Relaxed structures from a DFT study of interstitial Ar in Ta2O5 (C2/c)

They can include metastable forms and reference structures, such as a clean host or a free molecule. Learned potentials proposed many of the starting structures, and made any amorphous part.

A periodic cell (ArO50Ta20, charge +2), relaxed in r2SCAN with forces of up to 0.79 eV/Å left:
71
Lattice="6.4114 -7.3006 0.0282 -7.7548 -2.4335 5.341 -5.068 -7.3006 -5.3974" pbc="T T T"
Ta -0.815 -13.514 -3.96
Ta -3.605 -10.946 -3.932
O -5.388 -6.784 -3.912
Ta -3.596 -6.13 -3.937
O -1.772 -15.023 -3.373
O -1.774 -10.066 -3.334
O -4.291 -9.439 -2.869
O 2.266 -11.905 -2.724
O -7.155 -10.022 -2.533
O -0.766 -7.524 -2.493
O -0.841 -12.524 -2.42
O -3.303 -11.815 -1.993
O 3.18 -9.318 -1.952
O -3.256 -6.94 -1.988
O -6.122 -12.718 -1.379
Ta -1.45 -10.93 -1.396
O 0.342 -10.245 -1.399
Ta -7.855 -8.544 -1.432
O -6.099 -7.779 -1.369
Ta -1.466 -6.005 -1.418
Ta -4.323 -13.365 -1.275
Ta -4.324 -8.466 -1.301
O 0.305 -5.261 -1.339
Ta 2.141 -10.873 -1.214
Ta 2.03 -5.986 -1.236
O 4.02 -6.844 -0.774
O -2.467 -14.249 -0.7
O -8.829 -11.886 -0.701
O -2.454 -9.364 -0.724
O -2.433 -4.466 -0.643
O -4.924 -9.964 -0.171
O -4.965 -5.101 -0.173
O -4.957 -14.88 -0.137
O 1.55 -7.527 -0.118
O 1.469 -2.722 -0.135
O -1.388 -6.998 0.125
O -1.466 -11.852 0.204
O -7.894 -9.432 0.151
O -1.418 -2.058 0.162
O -3.941 -7.619 0.647
O -3.981 -12.504 0.685
O -10.355 -10.097 0.655
O 2.576 -5.174 0.718
O -3.936 -2.768 0.691
Ar -7.234 -13.663 0.927
Ta -8.553 -6.14 1.142
Ta -2.082 -8.521 1.151
O -6.778 -6.84 1.238
Ta -2.037 -3.552 1.216
Ta -8.553 -10.904 1.295
O -0.322 -9.274 1.256
Ta -5.038 -6.118 1.344
O -0.311 -4.359 1.342
O -6.706 -11.375 1.41
Ta -4.9 -10.87 1.43
Ta 1.412 -8.55 1.443
O -3.052 -10.075 2.008
O -9.515 -7.659 1.953
O -3.104 -5.192 1.989
O -5.572 -9.36 2.549
O -5.62 -4.616 2.506
O 0.789 -7.048 2.556
O -2.032 -7.514 2.68
O -8.453 -5.233 2.816
O -4.642 -6.918 3.31
O -4.613 -2.101 3.339
Ta -2.835 -6.036 3.67
Ta -2.638 -11.05 3.806
O -0.944 -10.227 4.016
Ta -5.588 -3.676 4.089
O -2.902 -8.08 4.893
